Dy4Ga3InO12 in Ia-3 by hybrid DFT (HSE06) (remark: 4f levels left out) => theoretical bandgap 4.72 eV
Cs2O2Pd in I4/mmm by r2SCAN+rVV10 => ΔEf -1.04 eV atom⁻¹
1T-silicon ditelluride by r2SCAN+D4 => bulk modulus K 31 GPa
Pu2C3-type yttrium sesquicarbide(110) surface by DFT (r2SCAN) (remark: on the first side of (110), next to Y) => energy barrier for H2 dissociation from the molecularly adsorbed state (r²SCAN) 0.04 eV, energy of dissociatively adsorbed H2 with adjacent fragments, using the r²SCAN functional -0.69 eV, DFT-r2SCAN transition-state energy for bond cleavage in H2 -0.15 eV
CaNiO6Sm2 in P2_1/c by DFT (r2SCAN) => calculated density 6.74 g/cc, energy relative to competing phases 34 meV atom⁻¹
Ga2Mg3Ru in Immm by DFT (r2SCAN) => volume per atom 17.7 Å3/atom
BeS4Zn3 in R3m by DFT (r2SCAN) (remark: no self-trapped carrier was found) => self-trapping energy EST of a hole 0.00 eV
orthorhombic langbeinite-type Ca2K2O12S3 by DFT (r2SCAN) => calculated density 2.71 g/cc, energy relative to competing phases 6 meV atom⁻¹, E_coh 4.83 eV atom⁻¹; vs expt.: density = 2.68 g/cm³ (calcium langbeinite)